First-principles data

When AlP (sphalerite, F-43m) is measured, the electronic permittivity is 7.5 (derived from refractive index measurements). We ran r2SCAN on 2H-AlP and found that its electronic part of the relative permittivity at the r²SCAN level is 7.37.
When SrAu2Ga5 (P4mm) is calculated with r²SCAN+rVV10, the magnetic moment is 0.0 μB per atom.
We ran r2SCAN on Li3PdO2F (Pmmm) and found that its magnetic moment is 0.0 μB per atom.
When PtCu2Be3 (R3m) is calculated with r2SCAN, the density ρ is 9.52 g/cm³, the energy relative to the most stable decomposition products is 76 meV atom⁻¹, the cohesion energy is 4.45 eV atom⁻¹ and the density of states at the Fermi level is 0.33 per eV per atom.